DFT results

crystal, space group, system, theory, result, experimental value
YMn2Ge2C, P4/mmm, spins ferromagnetic, DFT (PBE), lattice constant a 3.924 Å; lattice constant c 5.452 Å; density 7.044 g/cm³; mean distance to the nearest neighbour 2.255 Å, -
CSi3, No. 6, -, DFT (PBEsol), lattice constant a 6.111 Å; lattice constant b 3.316 Å; lattice constant c 8.684 Å; density 2.725 g/cm³; mean distance to the nearest neighbour 1.952 Å; β of the conventional cell 90.73 °, -
SnGe2N4, P21/m, -, DFT (r2SCAN), lattice constant a 8.271 Å; lattice constant b 3.191 Å; lattice constant c 8.345 Å; density 5.522 g/cm³; mean distance to the nearest neighbour 1.864 Å; β of the conventional cell 119.1 °, -
ordered Hg0.5Zn0.5Se, No. 156, uniaxial [1-100] strain of +1.2%, DFT (PBEsol), lattice constant a 4.174 Å; lattice constant c 20.55 Å; density 6.874 g/cm³; mean distance to the nearest neighbour 2.510 Å; shortest distance from Zn to its first shell of neighbours 2.430 Å; longest distance from Zn to its first shell of neighbours 2.517 Å, -
Ti6AlSiC4, No. 187, biaxially strained by +3% in the (0001) plane, DFT (PBEsol), lattice constant a 3.139 Å; lattice constant c 17.74 Å; density 4.284 g/cm³; mean distance to the nearest neighbour 2.229 Å; shortest distance from Si to its first shell of neighbours 2.696 Å; longest distance from Si to its first shell of neighbours 2.696 Å, "unstrained Ti3Si0.5Al0.5C2 (alloy, P63/mmc): density 4.35 g/cm³ (polycrystal, 298 K)"
SrHfMo2P6, No. 28, biaxially strained by +0.5% in the (001) plane, DFT (PBEsol), lattice constant a 5.761 Å; lattice constant b 5.124 Å; lattice constant c 11.79 Å; density 6.145 g/cm³; mean distance to the nearest neighbour 2.483 Å; shortest distance from Sr to its first shell of neighbours 2.969 Å, -
MnFeCo2, No. 44, -, DFT (PBEsol), lattice constant a 2.791 Å; lattice constant b 3.958 Å; lattice constant c 8.015 Å; density 8.575 g/cm³; mean distance to the nearest neighbour 2.416 Å; shortest distance from Fe to its first shell of neighbours 2.411 Å, -
MgPb3, No. 221, -, DFT (PBEsol), lattice constant a 4.807 Å; density 9.656 g/cm³; mean distance to the nearest neighbour 3.399 Å, -